orthorhombic Fe2RuO6 in Pbcn, #60 by r2SCAN+U → largest atomic moment 3.86 μB, magnetisation 0.00 T, size of the spin polarisation at Fermi level 0.00 %, lead of parallel spins over the best other order -237 meV per magnetic atom
monoclinic PrZn3MnN4 in P21/m, #11 by DFT (r2SCAN) (remark: 4f moments left out) → largest atomic moment 2.95 μB, magnetisation 0.00 T, size of the spin polarisation at Fermi level 0.00 %, lead of parallel spins over the best other order -244 meV per magnetic atom
orthorhombic Na2FeN2 in Ibam, #72 by DFT-PBEsol → shear modulus 34 GPa, Young's modulus 87 GPa
trigonal Be15Al4O21 in P31m, #157 by hybrid DFT (HSE06) → theoretical band gap 8.87 eV
CaNiMoO6 in P-1 by r2SCAN+U → volume 12.5 Å³/atom
Fe2CuAuP2 in Pm by r2SCAN+rVV10 → largest atomic moment 2.12 μB, magnetisation 0.00 T, size of the spin polarisation at Fermi level 0.00 %, lead of parallel spins over the best other order -40 meV per magnetic atom
triclinic MgNiGe3As4 in P1, #1 by r2SCAN+rVV10 → density 5.57 g/cm³, energy above competing phases 141 meV/atom, cohesive energy 3.58 eV/atom, states at Fermi level 0.17 per eV per atom
orthorhombic LiCoMnO4 in Imma, #74 by r2SCAN+U → formation energy -1.82 eV/atom
CdIn2S4 in Fd-3m by DFT (r2SCAN) → shear modulus 24 GPa, Young's modulus 66 GPa
tetragonal lithium borocarbide (LiBC) in I41md, #109 by hybrid DFT (HSE06) → theoretical band gap 0.00 eV
orthorhombic TiVN2 in Pmmn, #59, (010) surface plane by DFT (r2SCAN) → ionization energy 3.15 eV
tetragonal Ga4SnSb2Te in I-42m, #121 by r2SCAN+rVV10 → shear modulus 30 GPa, Young's modulus 76 GPa
monoclinic MoSbO4 in Cc, #9 by r2SCAN+U (remark: not an altermagnet) → spin polarisation of a current along its best direction 0.00 %, largest altermagnetic splitting 0.00 eV, mean altermagnetic splitting 0.000 eV
monoclinic Cu3HgMnSbO6 in C2, #5 by r2SCANh → largest atomic moment 4.28 μB, magnetisation 0.00 T, lead of parallel spins over the best other order -1 meV per magnetic atom
orthorhombic Y2MnNi in Pmc21, #26 by DFT (r2SCAN) → lead of the best altermagnetic order over the best other -112.7 meV per magnetic atom
Mn2Ir in I4/mmm by DFT (r2SCAN) → bulk modulus 137 GPa
monoclinic HfFe2Co2Al8 in C2/m, #12 by DFT (r2SCAN) → largest atomic moment 2.07 μB, magnetisation 0.00 T, size of the spin polarisation at Fermi level 0.00 %, lead of parallel spins over the best other order -8 meV per magnetic atom
rhombohedral VMoC2 in R-3m, #166 by DFT (r2SCAN) → bulk modulus 321 GPa
tetragonal Sc4As3 in I4/mmm, #139, (110) surface plane by r2SCAN+rVV10 → surface energy 1.06 J/m2
orthorhombic SrFe2O5 in Pmc21, #26 by r2SCAN+U → largest atomic moment 3.37 μB, lead of parallel spins over the best other order -16 meV per magnetic atom
monoclinic Fe4CoAl4Si in Pm, #6 by DFT (r2SCAN) → volume 11.8 Å³/atom
orthorhombic Ti3Mn5Al in Ama2, #40 by DFT (r2SCAN) (remark: the magnetic order is undecided) → net magnetic moment 0.43 μB/atom
triclinic NiAl2O5 in P-1, #2 by r2SCAN+U → density 4.50 g/cm³, energy above competing phases 91 meV/atom
TiRhAs in Pnma by r2SCAN+rVV10 → density 8.43 g/cm³, energy above competing phases 30 meV/atom, cohesive energy 5.58 eV/atom, states at Fermi level 0.14 per eV per atom
trigonal cesium tellurite (Cs2TeO3) in P-3m1, #164 by AFQMC on cohesion (with the RPA's size correction) → cohesive energy by AFQMC 3.65 eV per atom, share of the cohesive energy that comes from correlation 53 %
tetragonal RuNbO4 in I41md, #109 by DFT-PBEsol → formation energy -1.96 eV/atom
rhombohedral SrCu4As2 in R-3m, #166, (0001) surface plane by DFT (r2SCAN) → surface energy 1.07 J/m2
Ni3BeSi4 in R-3m by DFT (r2SCAN) → bulk modulus 181 GPa
tetragonal Ti7MnAl24 in P4/mmm, #123, double counting: fixed, bands: pbesol, kelvin: 600 by PBEsol+DMFT at 600 K with a fixed double counting, paramagnetic → paramagnet's gap by DMFT 0.0 eV, mass enhancement by DMFT 1.81, electronic heat capacity coefficient γ by DMFT, per formula unit 71.6 mJ/(mol K²), lasting local moment by DMFT 1.86 μB, instantaneous local moment by DMFT 2.6 μB
triclinic VSiF7 in P-1, #2 by r2SCAN+U+rVV10 → net magnetic moment 0.00 μB/atom
orthorhombic V3NiSb5 in Pmma, #51 by r2SCAN+rVV10 → net magnetic moment 0.00 μB/atom
Fe2WO6 in Cc by r2SCAN+U → net magnetic moment 0.00 μB/atom